DFT results

When silicon on the hafnium site complexed with tantalum on the hafnium site in m-HfO2 (in its lowest form at each charge) is calculated with HSE06 (remark: the supercell may bias an open shell's anisotropy; its two charges lie on unlike sites or axes; not checked against measurements), the transition level above the valence band top at a hydrostatic volume change of -1.5% (+1/0) is 4.761 eV, the transition level above the valence band top at a hydrostatic volume change of +1.5% (+1/0) is 4.605 eV, the transition level above the valence band top at -2% biaxial strain in the (001) plane (+1/0) is 4.881 eV, the transition level above the valence band top at -1% strain under uniaxial stress along [100] (+1/0) is 4.724 eV and the transition level above the valence band top at +1% strain under uniaxial stress along [100] (+1/0) is 4.630 eV.

When C on N's site next to Ge on Si's site in β-Si3N4 in P63/m (in its lowest form at each charge) is calculated with HSE06 (remark: the supercell may bias an open shell's anisotropy; its two charges lie on unlike sites or axes; not checked against measurements), the transition level above the valence band top at a hydrostatic volume change of -1.5% (0/-1) is 2.035 eV, the transition level above the valence band top at a hydrostatic volume change of +1.5% (0/-1) is 2.050 eV, the transition level above the valence band top at -2% biaxial strain in the (001) plane (0/-1) is 1.825 eV, the transition level above the valence band top at +2% biaxial strain in the (001) plane (0/-1) is 2.259 eV, the transition level above the valence band top at -1% strain under uniaxial stress along [100] in the most favourable orientation (0/-1) is 1.955 eV and the transition level above the valence band top at +1% strain under uniaxial stress along [100] in the most favourable orientation (0/-1) is 2.048 eV.

We ran HSE06 on phosphorus on the silicon site complexed with titanium on the silicon site in 4H-CSi in P63mc, #186 (in its lowest form at each charge) (remark: not checked against measurements) and found that its transition level above the valence band top at a hydrostatic volume change of -1.5% (+1/0) is 2.486 eV, its transition level above the valence band top at a hydrostatic volume change of +1.5% (+1/0) is 2.398 eV, its transition level above the valence band top at -2% biaxial strain in the (001) plane (+1/0) is 2.489 eV, its transition level above the valence band top at +2% biaxial strain in the (001) plane (+1/0) is 2.225 eV, its transition level above the valence band top at -1% strain under uniaxial stress along [100] in the most favourable orientation (+1/0) is 2.390 eV and its transition level above the valence band top at +1% strain under uniaxial stress along [100] in the most favourable orientation (+1/0) is 2.367 eV.

We ran HSE06 on scandium on the hafnium site complexed with a hydrogen interstitial defect in HfO4Zr in Pc, #7 (an ordered alloy, in its lowest form at each charge) (remark: the supercell may bias an open shell's anisotropy; not checked against measurements) and found that its transition level above the valence band top at a hydrostatic volume change of -1.5% (+1/0) is 0.536 eV, its transition level above the valence band top at a hydrostatic volume change of +1.5% (+1/0) is 0.560 eV, its transition level above the valence band top at -2% biaxial strain in the (001) plane (+1/0) is 0.561 eV, its transition level above the valence band top at +2% biaxial strain in the (001) plane (+1/0) is 0.540 eV, its transition level above the valence band top at -1% strain under uniaxial stress along [100] (+1/0) is 0.545 eV and its transition level above the valence band top at +1% strain under uniaxial stress along [100] (+1/0) is 0.551 eV.

When Fe on Sn's site in rutile SnO2 in P42/mnm (in its lowest form at each charge) is calculated with HSE06 (remark: the supercell may bias an open shell's anisotropy; not checked against measurements), the transition level above the valence band top at a hydrostatic volume change of -1.5% (0/-1) is 1.042 eV, the transition level above the valence band top at a hydrostatic volume change of +1.5% (0/-1) is 0.921 eV, the transition level above the valence band top at +2% biaxial strain in the (001) plane (0/-1) is 1.012 eV, the transition level above the valence band top at -1% strain under uniaxial stress along [100] (0/-1) is 0.980 eV and the transition level above the valence band top at +1% strain under uniaxial stress along [100] (0/-1) is 0.983 eV.

When magnesium on the aluminum site complexed with silicon on the aluminum site in rhombohedral perovskite AlLaO3 (in its lowest form at each charge) is calculated with HSE06 (remark: rough, as the host's stress is far from linear; the supercell may bias an open shell's anisotropy; not checked against measurements), the transition level above the valence band top at a hydrostatic volume change of -1.5% (+1/0) is 0.193 eV, the transition level above the valence band top at a hydrostatic volume change of +1.5% (+1/0) is 0.224 eV, the transition level above the valence band top at +2% biaxial strain in the (001) plane (+1/0) is 0.238 eV, the transition level above the valence band top at -1% strain under uniaxial stress along [100] in the most favourable orientation (+1/0) is 0.106 eV and the transition level above the valence band top at +1% strain under uniaxial stress along [100] in the most favourable orientation (+1/0) is 0.178 eV.

When Zr on In's site next to interstitial O in bixbyite In2O3 in Ia-3 (in its lowest form at each charge) is calculated with HSE06 (remark: not checked against measurements), the transition level above the valence band top at a hydrostatic volume change of -1.5% (+1/-1) is 2.080 eV, the transition level above the valence band top at a hydrostatic volume change of +1.5% (+1/-1) is 2.079 eV, the transition level above the valence band top at -2% biaxial strain in the (001) plane in the most favourable orientation (+1/-1) is 2.081 eV, the transition level above the valence band top at +2% biaxial strain in the (001) plane in the most favourable orientation (+1/-1) is 2.068 eV, the transition level above the valence band top at -1% strain under uniaxial stress along [110] in the most favourable orientation (+1/-1) is 2.070 eV and the transition level above the valence band top at +1% strain under uniaxial stress along [110] in the most favourable orientation (+1/-1) is 2.076 eV.

When boron on the aluminum site complexed with calcium on the aluminum site in AlN (in its lowest form at each charge) is calculated with HSE06 (remark: not checked against measurements), the transition level above the valence band top at a hydrostatic volume change of -1.5% (+1/0) is 0.488 eV, the transition level above the valence band top at a hydrostatic volume change of +1.5% (+1/0) is 0.486 eV, the transition level above the valence band top at -2% biaxial strain in the (001) plane (+1/0) is 0.689 eV, the transition level above the valence band top at +2% biaxial strain in the (001) plane (+1/0) is 0.282 eV, the transition level above the valence band top at -1% strain under uniaxial stress along [100] in the most favourable orientation (+1/0) is 0.529 eV and the transition level above the valence band top at +1% strain under uniaxial stress along [100] in the most favourable orientation (+1/0) is 0.449 eV.

We ran HSE06 on selenium on the oxygen site in OZn (in its lowest form at each charge) (remark: a charge isn't stable at this strain; not checked against measurements) and found that its transition level above the valence band top at a hydrostatic volume change of -1.5% (+2/+1) is 0.307 eV, its transition level above the valence band top at a hydrostatic volume change of +1.5% (+2/+1) is 0.443 eV, its transition level above the valence band top at +2% biaxial strain in the (001) plane (+2/+1) is 0.492 eV and its transition level above the valence band top at +1% strain under uniaxial stress along [100] in the most favourable orientation (+2/+1) is 0.384 eV.

When As on C's site next to interstitial C in C in Fd-3m (in its lowest form at each charge) is calculated with HSE06 (remark: the spin is unsure), the transition level above the valence band top at a hydrostatic volume change of -1.5% (+1/0) is 1.303 eV, the transition level above the valence band top at a hydrostatic volume change of +1.5% (+1/0) is 1.334 eV, the transition level above the valence band top at -2% biaxial strain in the (001) plane in the most favourable orientation (+1/0) is 1.049 eV, the transition level above the valence band top at +2% biaxial strain in the (001) plane in the most favourable orientation (+1/0) is 1.126 eV, the transition level above the valence band top at -1% strain under uniaxial stress along [110] in the most favourable orientation (+1/0) is 1.204 eV and the transition level above the valence band top at +1% strain under uniaxial stress along [110] in the most favourable orientation (+1/0) is 1.236 eV.

We ran HSE06 on germanium on the silicon site complexed with nitrogen on the oxygen site in α-quartz O2Si in P3221, #154 (in its lowest form at each charge) (remark: the supercell may bias an open shell's anisotropy; its two charges lie on unlike sites or axes; not checked against measurements) and found that its transition level above the valence band top at a hydrostatic volume change of -1.5% (+1/0) is 1.173 eV, its transition level above the valence band top at a hydrostatic volume change of +1.5% (+1/0) is 1.171 eV, its transition level above the valence band top at -2% biaxial strain in the (001) plane (+1/0) is 1.201 eV, its transition level above the valence band top at +2% biaxial strain in the (001) plane (+1/0) is 1.140 eV, its transition level above the valence band top at -1% strain under uniaxial stress along [100] in the most favourable orientation (+1/0) is 1.182 eV and its transition level above the valence band top at +1% strain under uniaxial stress along [100] in the most favourable orientation (+1/0) is 1.161 eV.

When sulfur on the oxygen site complexed with the oxygen self-interstitial in β-Ga2O3 in C2/m, #12 (in its lowest form at each charge) is calculated with HSE06 (remark: the pair may not be bound; its two charges lie on unlike sites or axes; not checked against measurements), the transition level above the valence band top at a hydrostatic volume change of -1.5% (0/-2) is 4.179 eV, the transition level above the valence band top at a hydrostatic volume change of +1.5% (0/-2) is 3.985 eV, the transition level above the valence band top at -2% biaxial strain in the (001) plane (0/-2) is 4.316 eV, the transition level above the valence band top at +2% biaxial strain in the (001) plane (0/-2) is 3.753 eV, the transition level above the valence band top at -1% strain under uniaxial stress along [100] (0/-2) is 4.111 eV and the transition level above the valence band top at +1% strain under uniaxial stress along [100] (0/-2) is 4.049 eV.

When sulfur on the nitrogen site complexed with sulfur on the nitrogen site in c-BN (in its lowest form at each charge) is calculated with HSE06 (remark: the pair may not be bound; not checked against measurements), the transition level above the valence band top at a hydrostatic volume change of -1.5% (+2/0) is 5.261 eV, the transition level above the valence band top at a hydrostatic volume change of +1.5% (+2/0) is 5.161 eV, the transition level above the valence band top at -2% biaxial strain in the (001) plane in the most favourable orientation (+2/0) is 5.172 eV, the transition level above the valence band top at +2% biaxial strain in the (001) plane in the most favourable orientation (+2/0) is 4.878 eV, the transition level above the valence band top at -1% strain under uniaxial stress along [110] in the most favourable orientation (+2/0) is 5.162 eV and the transition level above the valence band top at +1% strain under uniaxial stress along [110] in the most favourable orientation (+2/0) is 5.122 eV.

We ran HSE06 on fluorine on the oxygen site complexed with a silicon-on-hafnium antisite defect in hafnon (HfO4Si) (in its lowest form at each charge) (remark: the supercell may bias an open shell's anisotropy; not checked against measurements) and found that its transition level above the valence band top at a hydrostatic volume change of -1.5% (+1/0) is 4.775 eV, its transition level above the valence band top at a hydrostatic volume change of +1.5% (+1/0) is 4.412 eV, its transition level above the valence band top at +2% biaxial strain in the (001) plane (+1/0) is 3.871 eV, its transition level above the valence band top at -1% strain under uniaxial stress along [100] in the most favourable orientation (+1/0) is 4.773 eV and its transition level above the valence band top at +1% strain under uniaxial stress along [100] in the most favourable orientation (+1/0) is 4.495 eV.

We ran HSE06 on mercury on the gallium site in GaP (in its lowest form at each charge) (remark: not checked against measurements) and found that its transition level above the valence band top at a hydrostatic volume change of -1.5% (0/-1) is 0.137 eV, its transition level above the valence band top at a hydrostatic volume change of +1.5% (0/-1) is 0.140 eV, its transition level above the valence band top at -2% biaxial strain in the (001) plane in the most favourable orientation (0/-1) is 0.122 eV, its transition level above the valence band top at +2% biaxial strain in the (001) plane in the most favourable orientation (0/-1) is 0.084 eV, its transition level above the valence band top at -1% strain under uniaxial stress along [110] in the most favourable orientation (0/-1) is 0.122 eV and its transition level above the valence band top at +1% strain under uniaxial stress along [110] in the most favourable orientation (0/-1) is 0.127 eV.

When boron on the gallium site complexed with a gallium vacancy defect in GaN (in its lowest form at each charge) is calculated with HSE06 (remark: the spin is unsure; it may have changed its form; not checked against measurements), the transition level above the valence band top at a hydrostatic volume change of -1.5% (0/-1) is 1.427 eV, the transition level above the valence band top at -2% biaxial strain in the (001) plane (0/-1) is 1.332 eV and the transition level above the valence band top at -1% strain under uniaxial stress along [100] in the most favourable orientation (0/-1) is 1.378 eV.